First-principles data

[GGA-PBEsol] tetragonal InVO4 (No. 141), on the lattice of LuVO4: mean NN distance = 1.802 Å, avg. NN distance at the In site (8 neighbors) = 2.326 Å
[GGA-PBE] rhombohedral Fe2Co4InSb (No. 166), +4.5% shear strain between [11-20] and [1-100]: mean NN distance = 2.530 Å, shortest Fe–neighbor distance in the first coordination shell = 2.502 Å, first-shell Fe bond distance (max.) = 3.070 Å
[r2SCAN+D3(BJ)] monoclinic CuGaCl4 (No. 10), on the lattice of CuGaBr4: mean NN distance = 2.409 Å, avg. NN distance at the Cl site (3 neighbors) = 2.508 Å
[r²SCAN] orthorhombic BaSrNbZrO6 (No. 47), on the lattice of BaSrNbTiO6: mean NN distance = 2.153 Å, avg. NN distance at the Zr site (6 neighbors) = 2.033 Å
[GGA-PBE] tetragonal SnCuPF (No. 123), +3% shear strain between [001] and [100]: mean NN distance = 2.264 Å, shortest Sn–neighbor distance in the first coordination shell = 2.264 Å, first-shell Sn bond distance (max.) = 2.264 Å
[GGA-PBEsol] tetragonal InScNiO4 (No. 107), on the lattice of LaScNiO4: mean NN distance = 1.994 Å, average first-shell bond length around the In site = 2.072 Å
[GGA-PBE] rhombohedral Sc2TaNbSe6 (No. 146), +3% biaxial strain in the (0001) plane, other dimensions held: mean NN distance = 2.675 Å, shortest Ta–neighbor distance in the first coordination shell = 2.649 Å, first-shell Ta bond distance (max.) = 2.680 Å
[GGA-PBE] tetragonal Ba2ZrTiO6 (No. 123), -4.5% biaxial strain in the (001) plane, other dimensions held: mean NN distance = 2.142 Å, shortest O–neighbor distance in the first coordination shell = 1.967 Å, first-shell O bond distance (max.) = 2.150 Å
[LDA] trigonal MnFe2 (No. 164), -4.5% biaxial strain in the (0001) plane, other dimensions held: mean NN distance = 2.293 Å, shortest Mn–neighbor distance in the first coordination shell = 2.293 Å, first-shell Mn bond distance (max.) = 2.366 Å
[GGA-PBEsol] ordered In0.75Ga0.25Se, atomically thin sheet, +4% biaxial strain in its plane: mean NN distance = 2.606 Å, vertical distance between the top and bottom atoms = 5.157 Å, shortest Ga–neighbor distance in the first coordination shell = 2.505 Å, first-shell Ga bond distance (max.) = 2.631 Å
[PBE+D3(BJ)] trigonal GeSSe (No. 156), on the lattice of SnSSe: mean NN distance = 2.566 Å, avg. NN distance at the Ge site (6 neighbors) = 2.577 Å
[GGA-PBEsol] monoclinic GeBiSbTe4 (No. 12), -2.4% biaxial strain in the (001) plane, other dimensions held: mean NN distance = 2.945 Å, shortest Sb–neighbor distance in the first coordination shell = 2.969 Å, first-shell Sb bond distance (max.) = 3.168 Å
[GGA-PBE] monoclinic PbGa2O4 (No. 9), +1.5% biaxial strain in the (001) plane, other dimensions held: mean NN distance = 1.933 Å, shortest Pb–neighbor distance in the first coordination shell = 2.303 Å, first-shell Pb bond distance (max.) = 2.444 Å
[GGA-PBEsol] tetragonal ordered Ti0.5Zr0.5O2 (No. 115), on the lattice of HfZrO4: mean NN distance = 2.008 Å, avg. NN distance at the Ti site (4 neighbors) = 1.985 Å
[GGA-PBEsol] SiSn (Cm), +2% biaxial strain in the (100) plane, other dimensions held: mean NN distance = 2.509 Å, shortest Si–neighbor distance in the first coordination shell = 2.371 Å, first-shell Si bond distance (max.) = 2.745 Å
[GGA-PBE] TiSe2, atomically thin sheet, +2% biaxial strain in its plane: mean NN distance = 2.579 Å, vertical distance between the top and bottom atoms = 3.043 Å, shortest Ti–neighbor distance in the first coordination shell = 2.579 Å, first-shell Ti bond distance (max.) = 2.579 Å
[GGA-PBE] Ga4ISe2S (Cm): mean NN distance = 2.572 Å, unit-cell parameter a = 11.41 Å, cell parameter along the b axis = 6.393 Å
[GGA-PBEsol] hexagonal KYAg10 (No. 191), +1.6% uniaxial strain along [1-100], other dimensions held: mean NN distance = 2.851 Å, shortest K–neighbor distance in the first coordination shell = 3.207 Å, first-shell K bond distance (max.) = 3.632 Å
[GGA-PBE] tetragonal SrSnN2 (No. 129), on the lattice of SrTiN2: mean NN distance = 2.075 Å, avg. NN distance at the Sn site (5 neighbors) = 2.090 Å
[GGA-PBEsol] orthorhombic PbBe4SSe4 (No. 44), on the lattice of CdBe4SSe4: mean NN distance = 2.219 Å, avg. NN distance at the Pb site (4 neighbors) = 2.782 Å
[GGA-PBE] trigonal In3AlGa2P3As3 (No. 157), +1% biaxial strain in the (0001) plane, other dimensions held: mean NN distance = 2.519 Å, shortest P–neighbor distance in the first coordination shell = 2.492 Å, first-shell P bond distance (max.) = 2.596 Å
[GGA-PBEsol] ZrS2, atomically thin sheet, +3% biaxial strain in its plane: mean NN distance = 2.601 Å, vertical distance between the top and bottom atoms = 3.082 Å, shortest Zr–neighbor distance in the first coordination shell = 2.601 Å, first-shell Zr bond distance (max.) = 2.601 Å
[GGA-PBEsol] monoclinic TaW5Mo2 (No. 6), +2% biaxial strain in the (010) plane, other dimensions held: mean NN distance = 2.750 Å, shortest W–neighbor distance in the first coordination shell = 2.744 Å, first-shell W bond distance (max.) = 2.842 Å
[GGA-PBEsol] orthorhombic Nb2O5 (No. 59), +2% uniaxial strain along [001], other dimensions held: mean NN distance = 1.855 Å, shortest Nb–neighbor distance in the first coordination shell = 1.774 Å